DFT results

Calculations on a neutral Sc vacancy (site 3 of 3) in Sc5BiTe4 (Immm) (30-atom cell) with HISS yield a near-Fermi-level density of states (DOS, window half-width ≈ 0.4 eV) of 0.481 states/eV per atom.

Calculations on a (11$\bar{2}$0)-oriented surface of hexagonal Ni$_{2}$SbSn (P$\bar{6}$m2) (7.8 Å thin film) with r2SCAN yield an avg. NN distance r$_{NN}$ of 2.507 Å, a slab thickness between the outermost nuclei of 6.060 Å and a minimum atomic pair distance r$_{min}$ of 2.470 Å.

Calculations on a thin (100)-oriented layer of Ir$_{3}$W (~9 Å slab cut parallel to the {0001} planes of the hexagonal parent structure) with HSE06 yield a calculated VBM–CBM gap of 0.00 eV.

With r2SCAN, we obtain for neutral interstitial boron ($\mathrm{B_{i}}$) in tetragonal RhZn$_{4}$Zr$_{5}$ (P4/mmm) (supercell of 40 atoms) a largest displacement of a host atom of 0.507 Å.

Calculations on cubic CaH$_{6}$RuSr (F$\bar{4}$3m) with LDA (remark: doubtful) yield a hole conductivity effective mass (directional harmonic mean) of 9.177 m_e.

Calculations on rhombohedral F$_{6}$MnNi (R$\bar{3}$) with r2SCAN+rVV10 yield a largest atomic spin magnetic moment of 2.651 μ_B.

With PET-MAD-S 1.6+D3(BJ) (machine-learned potential), we obtain for trigonal GaInSeTe (P3m1) an arithmetic mean of the Voigt and Reuss shear moduli of 17.87 GPa, a Hill-averaged Young's modulus of 44.92 GPa, a single-crystal elastic constant C11 of 69.64 GPa, a single-crystal elastic constant C12 of 18.66 GPa, a single-crystal elastic constant C13 of 15.19 GPa and a single-crystal elastic constant C33 of 45.77 GPa.

With WC, we obtain for monoclinic AlAsGeSr$_{2}$ (P2$_{1}$/m) a formation enthalpy of -0.79 eV/atom.

With PBEsol, we obtain for a (111)-oriented surface of AuCu3-type Tl$_{3}$Y (8.1 Å thin film) a work function Φ of 3.85 eV.

Calculations on tetragonal LaOSe$_{2}$Te (P4/nmm) with r2SCAN yield an a-axis length of 4.144 Å, a cell length c of 13.94 Å, a calculated density of 6.112 g/cm3, an avg. NN distance r$_{NN}$ of 2.568 Å and a minimum atomic pair distance r$_{min}$ of 2.403 Å.

With r2SCAN+rVV10, we obtain for a (001)-oriented surface of tetragonal Hf$_{4}$N$_{4}$Nb (I4/m) (4.5 Å thin film) a work function Φ of 2.93 eV.

Calculations on Sc6Pd2Ga3Sn (I4mm) with HSE06 yield a formation enthalpy of -0.76 eV/atom.

With MACE-MPA-0 (machine-learned potential), we obtain for tetragonal CsO$_{4}$Rb$_{2}$Tc (I$\bar{4}$2m) a bulk modulus B$_{0}$ of 23 GPa.

Calculations on BaO3 (Aea2) with PBEsol yield a formation enthalpy of -1.48 eV/atom.

With r2SCAN+D3(BJ), we obtain for rhombohedral BrH$_{3}$Se (R3m) (remark: doubtful: it relaxed to a cell whose proportions differ from the given one's by over 8%) a bulk modulus B$_{0}$ of 18 GPa.

With SOGGA, we obtain for tetragonal Au$_{5}$Cu$_{4}$Ge (P4/mmm) a near-Fermi-level density of states (DOS, window half-width ≈ 0.2 eV) of 0.292 states/eV per atom.

With r2SCAN, we obtain for zinc on the copper site ($\mathrm{Zn_{Cu}}$) (site 2 of 2) in monoclinic Cu$_{2}$I$_{3}$ (Cc) (1-in-12 replacement) a ΔE$_{sub}$ of -1.30 eV.

Calculations on tetragonal AgAu$_{2}$Sn (P4/mmm) with r2SCAN+SOC yield a near-Fermi-level density of states (DOS, window half-width ≈ 0.4 eV) of 0.294 states/eV per atom.

With r2SCAN, we obtain for zinc on the cadmium site ($\mathrm{Zn_{Cd}}$) in orthorhombic Ag$_{2}$CdS$_{4}$Si (Pmn2$_{1}$) (1-in-4 replacement) an a-axis length of 7.551 Å, a b-axis length of 7.056 Å, a cell length c of 6.561 Å, a mean dopant–neighbour distance over the 4 closest atoms of 2.367 Å and an atomic volume change ΔΩ/Ω$_{0}$ of -1.781 %.

Calculations on phosphorus on the sulfur site ($\mathrm{P_{S}}$) (next to 4 Zn) in trigonal MgS$_{3}$Te$_{3}$Zn$_{5}$ (P3m1) (1-in-9 replacement) with r2SCAN yield a ΔE$_{sub}$ of 1.94 eV.

Calculations on a (001)-oriented surface of orthorhombic Cu$_{6}$NiPt$_{5}$ (Immm) (17.1 Å thin film) with HSE06 yield a work function Φ of 5.17 eV.

With r2SCAN, we obtain for Sb substituting for Se (site 1 of 9) in Hf3Zr2SSe9 (P3m1) (1 in 36) (remark: doubtful: it includes the strain energy of another functional's geometry) a ΔE$_{sub}$ of 2.71 eV.

Calculations on hexagonal Al$_{3}$PdRh$_{2}$Zr$_{3}$ (P$\bar{6}$2m) with LDA yield a volume per atom of 16.6 Å³ per atom.

Calculations on gallium on the aluminum site ($\mathrm{Ga_{Al}}$) (next to 6 Al, 2 Ir and 5 Pd) in rhombohedral Al$_{4}$IrPd$_{3}$ (R3) (1-in-16 replacement) with r2SCAN yield an a-axis length of 6.915 Å, a cell length c of 8.296 Å, a mean dopant–neighbour distance over the 13 closest atoms of 2.798 Å and an atomic volume change ΔΩ/Ω$_{0}$ of 0.117 %.

With PBEsol, we obtain for a thin (100)-oriented layer of Au$_{2}$Cu$_{8}$Si (roughly 13 angstroms thick, using the ordered phase's crystallographic axes, outermost gold atoms replaced by platinum) a calculated VBM–CBM gap of 0.00 eV.

Calculations on a sheet of InGa5Te3Se3 (Cm) (1 layer) with HISS (remark: doubtful) yield an electron affinity χ of 3.26 eV.

Calculations on scheelite-type GeO$_{4}$U with HSE06 (remark: doubtful: it includes the strain energy of another functional's geometry) yield a formation enthalpy of -2.64 eV/atom.

Calculations on the (100) surface of Ag3AsS4 (Pmn21) (11.6 Å film) with HISS yield an ionization potential (IP) of 6.74 eV.

With r2SCAN, we obtain for monoclinic Br$_{2}$Cl$_{2}$I$_{2}$Rb$_{2}$Te (C2/m) a mean shortest distance from Br to any other atom of 2.724 Å and a mean shortest distance from Cl to any other atom of 2.556 Å.

With r2SCAN, we obtain for manganese on the titanium site ($\mathrm{Mn_{Ti}}$) in cubic InNbTi$_{2}$ (Fm$\bar{3}$m) (1-in-16 replacement) (remark: doubtful: the cells may be in different spin or electronic states, so their differences needn't come from the stated change) a near-Fermi-level density of states (DOS, window half-width ≈ 0.4 eV) of 0.815 states/eV per atom, a degree of spin polarisation around E$_{F}$ of -0.37 % and a net magnetic moment of the simulation cell (spin only) of 2.806 μ_B.

With HISS, we obtain for the (001) surface of BaCdS2 (Pnma) (13.8 Å film) a calculated VBM–CBM gap of 3.48 eV.

Calculations on a thin (001)-oriented layer of CrEuO$_{3}$ (~8 Å thick, outermost O replaced by S) with PBEsol yield a largest atomic spin magnetic moment of 6.375 μ_B.